Computed values

compound	system	theory	remark	core-level Mo 3d5/2 binding energy (from the Fermi level, calibrated to one measured line) [eV]	core-level Mo 3d5/2 binding-energy shift (relative to the substrate's own line) [eV]
(110) surface of molybdenum with a 2×1 superstructure of oxygen in threefold hollows at half-monolayer coverage	surface Mo atom (bonded to H, O and 10 Mo; 1.1 Å below the adsorbate-free surface's top heavy atom; one of 2 alike) beside intact adsorbed trisilylamine, at a coverage of 0.89/nm²	PBEsol ΔSCF on r²SCAN+rVV10 geometries	its lab check passed, but had no case like this; at best metastable, as a reacted form is lower	227.99	0.09